Simulation summary

Formula  Space group  Case  Functional  Remark  Result
gallium monoarsenide  F-43m  Sb on Ga's site at the coherent twin boundary on (111), a rotation twin, charge 0, relative to its site in the bulk  PBEsol on rescaled r2SCAN geometries (VASP)  not checked against measurements  site energy at 1.2 Å from the fault center toward the anion face (hexagonal stacking) -0.077 eV; relative energy of the site with local cubic stacking 2.0 Å from the fault midplane on the cation-face side -0.182 eV
N on O's site in amorphous InGaZnO4  -  at an O site originally bonded to Zn at 1.96 Å, In at 2.03 Å, In at 2.08 Å, Fermi level at the conduction band minimum, against ½N2 and ½O2  HSE06  a learned potential made the glass; not checked against measurements, and a related check on crystals missed; one site in one model  E^f (q = +1) 5.80 eV; E^f (q = -1) 4.22 eV